DFT results

Compound	Space group	Case	Functional	Theoretical band gap [eV]
SrSc2In3(101) surface	P4/mmm, tetragonal	thickness t = 3.5 Å	hybrid DFT (HSE06)	0.00
NbMoSe3Te	Pmn21, orthorhombic	2D slab, 2-layer	HISS	0.00